Task: estimate the r²SCAN+rVV10 result for RuCp2 adsorbed on bare MgO(100) (not dissociated, surface concentration 0.71E14 cm-2) (remark: not checked against measurements).
Answer: adsorption energy (negative if bound) -0.58 eV

Task: estimate the PBEsol at r²SCAN's lattice result for a vacancy of O next to interstitial H in Si2N2O [Cmc21] (charge -1, C1 symmetry, local vibrational mode: the highest of 2, mainly a stretch of Si-H).
Answer: harmonic wavenumber 1778 cm-1

Q: What does DFT-r2SCAN give for an O atom (neighbours Ga at 1.82 Å (which has 4 O), In at 2.09 Å (4 O), In at 2.13 Å (3 O); 3.35 Å from the defect) at an O vacancy holding one H (charge -1; as H on metal; the missing O was bonded to 1 In, 1 Ga and 1 Zn; nearest metals In at 2.0 Å, Zn at 2.0 Å, Ga at 2.0 Å, Ga at 3.0 Å and Zn at 3.7 Å) in reduced-density amorphous InGaZnO<sub>4</sub> (ρ = 4.75 g cm⁻³) (remark: not checked against measurements; a learned potential made the glass; it may ionize in a larger cell; metals trap two of the electrons, and in HSE06 such forms are almost never as stable as charge +1; without the cell's charged background, about 0.2 eV higher per unit of positive charge; with the core hole its sign may differ)?
A: The initial-state O 1s binding-energy shift (relative to its element's mean in the defect-free film) is -0.47 eV and the initial-state O 1s binding-energy shift (relative to the same atom without the defect) is -0.56 eV.

Q: What does PBEsol ΔSCF on r²SCAN+rVV10 geometries give for a surface Ru atom (bonded to 6 Al and 4 Ru, and to O of the adsorbate; 0.1 Å above the adsorbate-free surface's top heavy atom; one of 2 alike) beside reacted W(CO)6 (split into C4O4W (on Al and Ru) and 2 × CO (on Ru)) on bare RuAl(110) (coverage 1.00 per nm²) (remark: its lab check passed, but had no case like this; its calibration, in a metal, may not carry over; other products may be lower)?
A: The core-level Ru 3d5/2 binding energy (from the Fermi level, calibrated to one measured line) is 278.68 eV.

Task: estimate the transition-state theory on r²SCAN+rVV10 result for bis(tert-butylimido)bis(dimethylamido)molybdenum adsorbed on a full inhibitor layer of ethanol (bound by EtOH → C2H5O* + ½ H2; 5.9 per nm²), less one molecule per cell, on pristine Mo(110) (supercell area 1.54 nm², p<sub>gas</sub> = 10 Pa) (remark: not checked against measurements; the reference layer relaxed to a lower form; with estimated vibrations).
Answer: log10 of the equilibrium fractional coverage by the intact molecule, ignoring reactions (250 °C) -9.3

Task: estimate the HSE06 on r²SCAN+rVV10 geometries result for Pca2₁ HfO<sub>2</sub> with 3.12% Mg on cation sites, compensated by vacancies on 1.56% of O sites (stress-free, one Hf<sub>31</sub>MgO<sub>63</sub> SQS, homogeneous ferroelectric reversal, oxygen shifting across the cation planes via the Pbcm phase).
Answer: calculated band gap (at the transition state) 5.05 eV

Task: estimate the r²SCAN+rVV10 result for the Ir(001)/P4mm-PbTiO<sub>3</sub>(001)/Ir(001) junction in short circuit (17 cation planes thick, ending in TiO2, fcc Ir strained to fit the film, abrupt single-domain model, planes counted from the interface that the polarization points away from) (remark: not checked against measurements).
Answer: mean cation Bader charge in cation plane 7 2.30 e, mean cation Bader charge in cation plane 8 1.43 e, mean cation Bader charge in cation plane 9 2.30 e, mean cation Bader charge in cation plane 10 1.43 e, mean cation Bader charge in cation plane 11 2.30 e and mean cation Bader charge in cation plane 12 1.43 e

Task: estimate the PBEsol + defect scattering theory result for off-center O_Pt in PtAl [P2<sub>1</sub>3] (remark: not checked against measurements; only the initial slope, as a whole at.% may add far less).
Answer: residual resistivity in the dilute limit 187 μΩ cm per at.%

Task: estimate the B2GP-PLYP-D3(BJ)//ωB97X-D3(BJ) result for the polar dissociation of an isolated GeHF<sub>2</sub> molecule to GeF<sub>2</sub>⁺ and H⁻ by electron impact (remark: not checked against measurements).
Answer: thermochemical threshold energy at 0 K 11.96 eV

Q: What does transition-state theory on r²SCAN+rVV10 give for the reaction Si-C + H2O → Si-OH + H-C of one molecule with one Si-C bond in a-SiOCN (11 at.% H, Si<sub>40</sub>O<sub>40</sub>N<sub>18</sub>C<sub>10</sub>H<sub>14</sub> supercell) (for cleavage of one typical 1.86 Å bond between the Si under attack (bound to 2 O, 1 N, 1 C) and the departing C (bound to 2 H, 2 Si, at 109°, 110° and 112° to that bond)) (remark: not checked against measurements; the glass is a bond-switching model; no tunnelling or back reaction)?
A: The log10 of the prefactor in s⁻¹ (including the zero-point term, 25 °C) is 13.9, the log10 of the rate constant in s⁻¹ (once the molecule is beside the bond, 400 °C) is -5.1, the log10 of the rate per bond in s⁻¹ (in equilibrium with the gas at 1 bar, 400 °C) is -6.8, the log10 of the prefactor in s⁻¹ (including the zero-point term, 400 °C) is 12.7, the log10 of the rate constant in s⁻¹ (once the molecule is beside the bond, 900 °C) is 2.1 and the log10 of the rate per bond in s⁻¹ (in equilibrium with the gas at 1 bar, 900 °C) is -1.7.

Q: What does CCSD(T)//PBE0-D3(BJ) give for the gas-phase reaction Ge(OEt)4 + HF → GeF(OEt)3 + EtOH (remark: not checked against measurements)?
A: The reaction enthalpy at 298 K is -13.9 kJ/mol.

Q: What does ωB97M-V//r²SCAN+rVV10 give for HCOOH adsorbed on amorphous Al2O3 with 7.2 OH per nm² (coverage 0.90 per nm², reacted: split into CHO2 (on Al) and H (on O), 1 O-H bond opened) (remark: not checked against measurements; one small patch, and a learned potential made the glass; the surface is metastable, as it has a lower form; other products may be lower)?
A: The reactive adsorption energy from the gas (negative if exothermic) is -1.35 eV.